Calculated properties

- Rb2AuTl [I4/mmm]: r²SCAN cell volume per atom 38.6 Å³/atom
- ZnLa$_2$BaS$_5$ [No. 140]: r²SCAN density 4.85 g cm⁻³, decomposition energy ΔE$_d$ (compound minus competing phases) -9 meV per atom, cohesive energy per atom 5.09 eV/atom
- MoTe4I [P-1]: HSE06 with spin-orbit coupling theoretical VBM–CBM gap 0.88 eV
- ZrNF [R-3m]: r2SCAN+D4 cell volume per atom 11.7 Å³/atom
- BaI$_2$ [No. 164], spin-paired calculation: r2SCAN+rVV10 ΔH$_f$ -1.99 eV/atom [lab value: BaI2 (C23, Pnma): formation enthalpy = -605.4 kJ/mol (298 K)]
- SnEu$_2$Br$_6$ [No. 164]: r2SCAN+rVV10, calibrated tin-119 chemical isomer shift 4.24 mm/s
- KBeAs [P63/mmc]: GGA-PBE cell volume per atom 23.1 Å³/atom
- LaLiS$_2$ [No. 166]: r2SCAN+rVV10 density 3.81 g cm⁻³, decomposition energy ΔE$_d$ (compound minus competing phases) 68 meV per atom, cohesive energy per atom 5.09 eV/atom
- Sn$_2$La$_5$Ca [No. 139]: PBEsol with the coupling to phonons γ 34.82 mJ/(mol K²)
- Cs2GeAs2 [Ibam], temperature: 300: Boltzmann equation in PET-MAD, on a structure that the potential relaxed and DFT didn't MLIP-BTE ⟨κ$_{lat}$⟩ at 300 K 0.73 W m⁻¹ K⁻¹, lattice thermal conductivity (LTC) along the highest-LTC direction, MLFF-based BTE, 300 K 1.40 W m⁻¹ K⁻¹, smallest principal value of the MLIP-based BTE lattice thermal conductivity tensor at 300 K 0.19 W m⁻¹ K⁻¹, lattice thermal conductivity anisotropy ratio κ$_{max}$/κ$_{min}$ at 300 K (BTE, machine-learned potential) 7.33, average isotopically pure lattice thermal conductivity at 300 K (BTE, machine-learning potential) 0.74 W m⁻¹ K⁻¹, average phonon broadening relative to mode frequency at 300 K from the BTE with a machine-learning force field 3.9 %
- CuK$_2$P [No. 63], temperature: 300: Boltzmann equation in PET-OMAD (on a structure that the potential relaxed and DFT didn't) Λ at κ$_{cum}$/κ$_L$ = 0.5 (MLP-based phonon BTE, 300 K) 9.5 nm
- Zn$_2$Ca [No. 74]: r2SCAN+rVV10, from the Fermi surface mean free-carrier plasma frequency ω$_{pl}$ 4.67 eV
- AcBO$_3$ [No. 160]: r2SCAN, of the electrons alone, at long wavelengths linear birefringence 0.109, refractive index n 1.878
- Zn2AlAsSe2 [P3m1]: r2SCAN+rVV10 density 4.80 g cm⁻³, cohesive energy per atom 3.35 eV/atom
- NOBrF$_6$ [No. 146]: the Bethe-Salpeter equation for an X-ray absorption spectrum (on r2SCAN's bands) σ$_{abs}$ at the first N K-edge XAS peak (BSE) 17.315 Mb
- Y$_6$TeO$_{12}$ [No. 148]: r2SCAN, of the electrons alone, at long wavelengths refractive index n 1.965, linear birefringence 0.028